First-principles data

## wurtzite aluminium nitride (#186), C_N-Ca_Al, charge +1, spin 1/2, about Cs symmetry, nucleus: Al with 4 N at 1.85 to 1.91 Å, 1.91 Å from the atom with the most spin, mean of 2 alike
DD-PBE0 on HSE06 geometries results
remark: this charge is never the stable one; the isotropic part lacks core polarization
isotropic ²⁷Al HFCC: -28.0 MHz
b(²⁷Al) = (A∥ − A_iso)/2: 0.93 MHz

## theta-aluminum(III) oxide (#12), Hf_Al-H_i, charge +1, spin 1/2, on the Al site with 6 O at a mean 1.93 Å, about Cs symmetry, nucleus: Al with 6 O at 1.88 to 2.00 Å, 4.75 Å from the atom with the most spin
DD-PBE0 on HSE06 geometries results
remark: this charge is never the stable one; the isotropic part lacks core polarization
isotropic ²⁷Al HFCC: 20.1 MHz
b(²⁷Al) = (A∥ − A_iso)/2: 1.22 MHz